* isolated Mo adatom on C11b-phase MoSi2(112) with Si surface termination, topmost atoms moved to the most favorable positions found, as-cut periodicity retained: RPBE + transition-state theory with r2SCAN vibrations (remark: the same calculation in r2SCAN missed its lab check on pure metals' adatoms; a lower path may exist; may depend on the cell's size; uses lower magnetic states in which it wasn't relaxed; this form of the face wouldn't be stable in equilibrium) log10 of the defect's own diffusion coefficient in cm²/s at 300 °C (along [11-1]) -13.5
* V_W on the Si-terminated C11b WSi2(101) surface, unreconstructed surface, lowest-energy termination: RPBE + transition-state theory with r2SCAN vibrations (remark: the same calculation in r2SCAN missed its lab check on pure metals' adatoms; a lower path may exist; a lower form of the defect may exist; may depend on the cell's size; may not be converged with the cell's size; uses lower magnetic states in which it wasn't relaxed; this ideal face wouldn't be stable in equilibrium) log10 of the defect's own diffusion coefficient in cm²/s at 300 °C (along [010]) -24.6, log10 of the surface mass-transport diffusivity δD in cm³/s at 100 °C (along [010], stoichiometric crystal) -58.8, log10 of the surface mass-transport diffusivity δD in cm³/s at 300 °C (along [010], stoichiometric crystal) -40.8, log10 of the surface mass-transport diffusivity δD in cm³/s at 400 °C (along [010], stoichiometric crystal) -35.8
* lutetium monosilicide (Cmcm), interstitial lutetium (Lu_i): PBEsol + transition-state theory with r2SCAN vibrations (remark: the same calculation in r2SCAN missed its lab check on diffusion in compounds; its lowest form is Lu on Si's site plus Si interstitial) log10 of the defect's own diffusion coefficient in cm²/s at 300 °C (along a) -11.4
* Ti adatom on Si/Ti-terminated C54 TiSi2(100), bulk-truncated slab, axes labelled by length, a shortest, c longest: r2SCAN + transition-state theory with r2SCAN vibrations (remark: this method missed its lab check on pure metals' adatoms; a lower path may exist; may depend on the cell's size; may not be converged with the cell's size; uses lower magnetic states in which it wasn't relaxed; this ideal face wouldn't be stable in equilibrium; the path runs obliquely to this direction) log10 of the defect's own diffusion coefficient in cm²/s at 300 °C (along [0-11]) -18.6
* Si vacancy on the Si-terminated (101) surface of ThSi2-type LaSi2, topmost atoms moved to the most favorable positions found, as-cut periodicity retained: RPBE + transition-state theory with r2SCAN vibrations (remark: the same calculation in r2SCAN missed its lab check on pure metals' adatoms; this form of the face wouldn't be stable in equilibrium) log10 of the defect's own diffusion coefficient in cm²/s at 300 °C (along [010]) -8.2